First-principles data

At the DFT (PBEsol) level, neutral Va(Pd) (site 5 of 5) in GaPd14V (P4/mmm) (32-atom cell, μi = μi(pure element)) shows a formation energy of 1.46 eV. According to SCAN+rVV10, neutral v(As) (site 4 of 4) in Ga4HgAs4S (Cm) (30-atom cell, μi = μi(pure element)) (remark: doubtful: it includes the strain energy of another functional's geometry) has a formation energy of 3.63 eV.